Calculated properties

- glassy In–Ga–Mg–O (24.1 at.% In, 10 at.% Ga, 7.5 at.% Mg and 58.5 at.% O): r2SCAN+rVV10 (remark: a learned potential made the glass) density 6.04 g/cm³
- glassy Si–Al–P–O (17.6 at.% Si, 9.5 at.% Al, 6.8 at.% P and 66.2 at.% O): r2SCAN+rVV10 (remark: a learned potential made the glass) density 2.32 g/cm³
- glassy Si–Ca–Al–O (14.4 at.% Si, 14 at.% Ca, 11.6 at.% Al and 60.1 at.% O): r2SCAN+rVV10 (remark: a learned potential made the glass) density 2.82 g/cm³
- glassy NiZrN (atomic ratio Ni:Zr:N = 54:19:27): r2SCAN (remark: a learned potential made the glass; the alloy has partly unmixed) density 7.42 g/cm³
- glassy In–Si–Sn–O (28.6 at.% In, 5 at.% Si, 4.6 at.% Sn and 61.9 at.% O): r2SCAN+rVV10 (remark: a learned potential made the glass) density 6.241 g/cm³, E 101.765 GPa, mean coordination of the cations 5.422, average nearest-neighbor bond length 2.090 Å, formation energy relative to the pure elements -1.947 eV per atom
- glassy GeAsTeSe (atomic ratio Ge:As:Te:Se = 44:26:10:20): r2SCAN+rVV10 (remark: a learned potential made the glass) density 5.01 g/cm³
- amorphous Ta71N29: r2SCAN (remark: a learned potential made the glass; some cells are partly ordered) density 15.0 g/cm³
- glassy Hf–Si–O–N (19.9 at.% Hf, 18.3 at.% Si, 32.8 at.% O and 29.1 at.% N): r2SCAN+rVV10 (remark: a learned potential made the glass) density 6.672 g/cm³, E 152.180 GPa, mean coordination of the cations 4.965, average nearest-neighbor bond length 1.963 Å, formation energy relative to the pure elements -2.373 eV per atom